Calculated properties

* Ca4MgTe5 (space group R-3m), (10-110) surface, ending in Ca4MgTe5 over Ca4MgTe5: r2SCAN+rVV10 theoretical band gap energy at the crystal face 1.91 eV
* silicon carbide (SiC), Mn_i migration, 4H, charge state +2, unpaired electrons: 5: r2SCAN meta-GGA (remark: this method missed its lab check) diffusion barrier in the (0 0 1) plane 2.34 eV
* monoclinic zirconium dioxide (space group P21/c), pair made of the Zr vacancy and substitutional Hf on the Zr site: r2SCAN meta-GGA (remark: Hf_Zr–v_Zr can rearrange into a lower defect) lowest total energy found for defects 4.56 Å apart minus that of the nearest pair in the -4 charge state 0.09 eV
* K2NiF4-type SrLaCoO4(110) surface (space group I4mm), terminated by a half-occupied layer of O, with SrLaCoO2 beneath, from the bulk band edges: HSE06 hybrid DFT electron affinity 3.7 eV
* Ir1 La2 Rh3(01-12) surface (space group R-3m), terminated by a half-occupied layer of Rh, with La beneath: r2SCAN meta-GGA direction-averaged surface stress (tensile positive) 2.4 N/m
* C20H26MnN4O12S2(011) surface (space group P-1), H-terminated, with H2O and 2 O beneath, from the bulk band edges: r2SCAN+rVV10 ionization potential 4.9 eV
* NbxTa1−xAl3 (x = 0.75) (space group I4/mmm), random-alloy phase: r2SCAN meta-GGA mean atomic volume 16 Å^3/atom
* cobalt diphosphide (CoP2) (space group P21/c), (001)-oriented surface, P-terminated, with P and Co beneath: r2SCAN meta-GGA surface energy 1.4 J m⁻²